PBE+D3(BJ) run on TaSbCl in P3m1, under an applied pressure of 6 GPa finished: volume = 19.7 Å³/atom
PW91 run on W₂TaMo in P4/mmm finished: volume = 16.5 Å³/atom
DFT (PBE) run on K₂Ge₂Br₃I₃ in Pmmm, under an applied pressure of 1.5 GPa finished: volume = 35.7 Å³/atom
SevenNet-l3i5+D3(BJ) (machine-learned potential) run on SnGeSi₂O₈ in Cmm2, -1% uniaxial deformation along [100] finished: volume = 9.2 Å³/atom
r2SCAN meta-GGA run on AgCaGe in P6̄2m, +1% equibiaxial strain in (0001) finished: volume = 21.7 Å³/atom
DFT-LDA run on Pb₂SiC in Cm finished: volume = 20.2 Å³/atom
SevenNet-0 (machine-learned potential) run on TaSn₂ScO₆ in Pmm2 finished: volume = 14.2 Å³/atom
DFT (PBE) run on Ti₂NiFeO₆ in R3, +2% equibiaxial strain in (0001) finished: volume = 10.6 Å³/atom